DFT results

At the r²SCAN+rVV10 level, a surface O atom (bonded to Si, and to Si of the adsorbate; 0.3 Å below the adsorbate-free surface's top heavy atom) beside the adsorbed product of the step O-Si(nPr)Cl2* + H → O-SiCl2* + C3H8 (earlier: Si(nPr)Cl3 binds at O-H and loses Cl as HCl) on α-cristobalite SiO₂(101) surface with 4.9 single silanol groups per nm² (adsorbed at an areal density of 0.61/nm²) (remark: the product may have lower forms) shows an oxygen–silicon bond length of 1.63 Å and a length of the O-Si bond to the adsorbed species of 1.62 Å.